DFT results

Mg10InAs [Amm2], Cd substituting for Mg (site 6 of 7), 5% Cd
functional: PBEsol
unit-cell edge length a: 10.09 Å
lattice parameter b: 3.223 Å
cell parameter along the c axis: 15.98 Å
⟨d$_{NN}$⟩ (dopant site, 12-fold coordination): 3.117 Å
ΔV$_{atom}$/V$_{atom}$: -0.610 %

Hf7TiC4N4 [Pmm2], Zr substituting for Hf (site 5 of 5), 1 in 14
functional: PBEsol
N(E) within ~0.4 eV of E$_{F}$: 0.197 states/eV per atom

Ru$_{2}$Ir, film, in (0001) orientation,, about 13 Å thick ({111} on the underlying cubic axes), with Co for the outermost Ru
functional: revPBE
N(E) within ~0.2 eV of E$_{F}$: 1.254 states/eV per atom
spin polarization around the Fermi energy: -34.56 %
largest on-site spin moment: 1.844 Bohr magnetons

WMoAl10 [P312], neutral Al vacancy (site 5 of 5), 36-atom cell, from the pure elements
functional: rSCAN
remark: doubtful: it includes the strain energy of another functional's geometry
formation energy E$_{f}$: 2.14 eV

tetragonal ordered Hf$_{0.5}$Zr$_{0.5}$Se$_{2}$ [I$\bar{4}$m2]
functional: PBEsol
unit-cell edge length a: 5.273 Å
cell parameter along the c axis: 10.89 Å

HfAl [P4/mmm], neutral H interstitial, 32-atom cell
functional: r2SCAN
N(E) within ~0.4 eV of E$_{F}$: 0.611 states/eV per atom

VFeBr6 [R3]
functional: rev-vdW-DF2
remark: not the ground state
computed energy gap: 0.00 eV

cubic aluminium nitride (AlN) [F$\bar{4}$3m], (110) surface plane, 18.5 Å film
functional: PET-OMat-S (machine-learned potential)
specific surface energy: 2.30 J/m^2

monoclinic Ga$_{2}$AlBP$_{4}$ [Pm]
functional: PBEsol
density: 3.509 g cm⁻³
mean nearest-neighbour distance: 2.169 Å
unit-cell edge length a: 6.090 Å
lattice parameter b: 3.648 Å
cell parameter along the c axis: 6.415 Å
angle between the a and c axes of the conventional cell: 90.03 degrees

(100)-oriented monoclinic InCu$_{3}$O$_{2}$ surface [P2], 9.1 Å film
functional: MACE-MPA-0+D3(BJ) (machine-learned potential)
specific surface energy: 0.75 J/m^2

tetragonal LiSbO$_{2}$ [P4mm], freestanding sheet, 4 layers
functional: rev-vdW-DF2
remark: doubtful
ionization potential (IP): 4.90 eV

Mg2LaNi [Cmcm], (001) surface, 16.5 Å film
functional: PBEsol
vacuum work function: 3.30 eV